Simulation summary

- 5H-CaAlSi (P-6m2), Cd substituting for Ca (site 3 of 3), 1 in 15: PET-OMat-S (machine-learned potential) substitution energy 2.0 eV
- Cu2Sn (P4/nmm), gallium dopant on a tin site, 1-in-8 replacement: DFT (LDA) (remark: doubtful: it includes the strain energy of another functional's geometry) substitution energy 0.0 eV
- CaF2-type platinum dialuminide, chromium dopant on a platinum site, 1-in-8 replacement: optB88-vdW (remark: doubtful: it includes the strain energy of another functional's geometry) substitution energy 4.4 eV
- AlB2 (P-3m1), Nb substituting for Al, 1 in 18: DFT-HSE06 substitution energy -2.0 eV
- AgAs3La2Rh4 (C222), platinum dopant on a rhodium site (site 2 of 3), 1-in-12 replacement: DFT (LDA) (remark: doubtful: it includes the strain energy of another functional's geometry) substitution energy 0.4 eV
- Yb2InGe2 (P4/mbm), Cd substituting for In, 1 in 6: MACE-MPA-0 (machine-learned potential) substitution energy 0.0 eV
- CuLaSe2 (P2_1/c), antimony dopant on a selenium site (3-fold site), 1-in-16 replacement: DFT-PBEsol substitution energy 2.0 eV
- Ca2O7Ru2 (I4_1/amd), indium dopant on a ruthenium site, 1-in-8 replacement: DFT-PBEsol substitution energy 0.6 eV
- GeLa4Te3 (Cmmm), arsenic dopant on a germanium site, 1-in-4 replacement: r2SCAN+SOC (remark: doubtful: it includes the strain energy of another functional's geometry) substitution energy -1.3 eV
- Ga3InSe4 (Pmm2), phosphorus dopant on a selenium site (site 2 of 4), 1-in-16 replacement: r2SCAN+D3(BJ) substitution energy 1.7 eV
- Ga7P2As5 (I-4m2), Sb substituting for As (site 3 of 3), 1 in 10: DFT-HSE06 (remark: doubtful: it includes the strain energy of another functional's geometry) substitution energy 0.8 eV
- M-gadolinium orthotantalate, lutetium dopant on a tantalum site, 1-in-4 replacement: DFT-r2SCAN substitution energy 4.1 eV